Simulation summary

With TASK, we obtain for AuSb3O6 [#10] an electron effective mass m* of 0.98 m_e.

With rev-vdW-DF2, we obtain for tin(II) oxide [#29] an electron effective mass m* of 0.51 m_e.

With MS2, we obtain for Ga2CS [#122] (at the lattice parameters of Al2CS) an electron effective mass m* of 0.34 m_e.

With HSE06+D3(BJ), we obtain for C6H8Al2O4 [#2] an electron effective mass m* of 0.79 m_e.

Calculations on ordered MgSe0.8Te0.2 [#139] with DFT (r2SCAN) yield an electron effective mass m* of 0.34 m_e.

Calculations on SrGeN2O8 [#12] with SOGGA11 yield an electron effective mass m* of 0.57 m_e.

Calculations on VNb3O8F4 [#25] with DFT-PBEsol yield an electron effective mass m* of 1.02 m_e.

With hybrid DFT (HSE06), we obtain for chalcopyrite copper gallium ditelluride (-0.5% uniaxial strain parallel to [110]) an electron effective mass m* of 0.10 m_e.

Calculations on Sr4Sb2S [#139] with hybrid DFT (HSE06) yield an electron effective mass m* of 0.30 m_e.

With DFT (LDA), we obtain for C10H6Se2 [#2] (P = 1 GPa) an electron effective mass m* of 1.30 m_e.

Calculations on CdPb3Se2Te2 [#166] (at the lattice parameters of Pb3ZnSe2Te2) with DFT (r2SCAN) yield an electron effective mass m* of 0.16 m_e.

Calculations on O1-NiO2 [P-3m1] (+1.6% uniaxial strain along [1-100], other dimensions held) with DFT (LDA) (remark: doubtful: it relaxed to a cell whose proportions differ from the given one's by over 8%) yield an electron effective mass m* of 0.73 m_e.

Calculations on carborundum [#156] (-1% (11-20) biaxial strain) with MGGAC yield an electron effective mass m* of 0.36 m_e. Experimentally, unstrained SiC (phase not stated) has an electron mass of 0.6 m_e (mean value).

With hybrid DFT (HSE06), we obtain for a two-dimensional crystal of ordered GeSe0.5Te0.5 an electron effective mass m* of 0.10 m_e.

Calculations on In2NaBr3 [#12] (ordering with C2 symmetry, 50% of pairs unlike) with DFT (LDA) (remark: doubtful) yield an electron effective mass m* of 0.41 m_e.

With r2SCAN+D3(BJ), we obtain for SrHOCl [#186] an electron effective mass m* of 0.42 m_e.

Calculations on BaAgPS4 [I-4] with mBJ yield an electron effective mass m* of 3.58 m_e.

Calculations on Sn2RbCsO3 [#166] with hybrid DFT (HSE06) yield an electron effective mass m* of 0.34 m_e.

Calculations on ScNaO2 [#166] (at the lattice parameters of NaYbO2) with MVS yield an electron effective mass m* of 1.50 m_e.

With optB88-vdW, we obtain for C4H9Cl2F3O3PSeSb [#14] (remark: doubtful) an electron effective mass m* of 2.36 m_e.

Calculations on KCsTeSe [#156] with hybrid DFT (HSE06) yield an electron effective mass m* of 0.36 m_e.

Calculations on Pb2SrCaTe4 [P2/m] with DFT (r2SCAN) yield an electron effective mass m* of 0.23 m_e.

With hybrid DFT (HSE06), we obtain for RbCaCl3 [P4/mbm] an electron effective mass m* of 0.42 m_e.

With DFT (r2SCAN), we obtain for KBrF2 [R-3m] an electron effective mass m* of 1.08 m_e.